{"formula": "gaseous GaH(NH3)", "case": "name: amminehydridogallium", "xc": "G0W0@ωB97X-D3(BJ)//ωB97X-D3(BJ)", "binding energy of the occupied level numbered 1 from the HOMO, degenerate sets counted once [eV]": 7.3}
{"formula": "gaseous GeMe3(NSi2H6)", "case": "name: (disilylamino)trimethylgermane", "xc": "G0W0@ωB97X-D3(BJ)//ωB97X-D3(BJ)", "binding energy of the occupied level numbered 1 from the HOMO, degenerate sets counted once [eV]": 9.4, "binding energy of the occupied level numbered 2 from the HOMO, degenerate sets counted once [eV]": 10.8, "binding energy of the occupied level numbered 3 from the HOMO, degenerate sets counted once [eV]": 11.2, "binding energy of the occupied level numbered 4 from the HOMO, degenerate sets counted once [eV]": 11.5, "binding energy of the occupied level numbered 5 from the HOMO, degenerate sets counted once [eV]": 11.9, "binding energy of the occupied level numbered 6 from the HOMO, degenerate sets counted once [eV]": 12.3}